Calculations on ordered Mg0.4Zn0.6S0.6Te0.4 (R3m, No. 160) with r2SCAN meta-GGA yield a me* of 0.23 m₀. Calculations on Sr2Sc2O5 (C2/m, No. 12) with DFT-LDA yield a me* of 0.90 m₀. Calculations on CaZrO3 (P4/mbm, No. 127) with TASK yield a me* of 0.58 m₀. Calculations on ordered LiAlSe0.5S1.5 (P1, No. 1) (P1 atomic arrangement with 58% mixed pairs) with DFT (PBEsol) (remark: doubtful: it relaxed to a cell whose proportions differ from the given one's by over 8%) yield a me* of 0.30 m₀. Calculations on WSe2 (P-6m2, No. 187) ((0001) biaxial strain, ε∥ = +3%, ε⊥ = 0) with r²SCAN+D3(BJ) yield a me* of 0.44 m₀. With r²SCAN+rVV10, we obtain for C6H4ClN3 (P-1, No. 2) (under 1 GPa) a me* of 3.20 m₀. Calculations on AsCl5 (C2/m, No. 12) (under 0.5 GPa) with TASK yield a me* of 0.71 m₀. Calculations on Au2GaAsSe4 (I-4, No. 82) with AM05 (remark: doubtful: the gap is so narrow that the bands may be inverted) yield a me* of 0.23 m₀. With TASK, we obtain for Rb2LaBiS4 (P2/m, No. 10) (under 1 GPa) a me* of 0.47 m₀. With r2SCAN meta-GGA, we obtain for CdTiN2 (P3m1, No. 156) a me* of 0.30 m₀. Calculations on Sr4PbSnS6 (C2/m, No. 12) with GLLB-SC (remark: doubtful) yield a me* of 0.27 m₀. Calculations on Ge3SeTe2 (P3m1, No. 156) with WC yield a me* of 0.27 m₀. With rVV10, we obtain for PbSnS2 (Amm2, No. 38) ((001) plane strained biaxially by +2%) a me* of 0.16 m₀. With GAM, we obtain for HfGe2SiO8 (Pmmn, No. 59) a me* of 0.32 m₀. With GAM, we obtain for ordered Mg0.125Cd0.5Zn0.375S (P3m1, No. 156) a me* of 0.21 m₀. Calculations on ScGe3S6H3 (R3m, No. 160) with DFT (PBEsol) yield a me* of 0.59 m₀.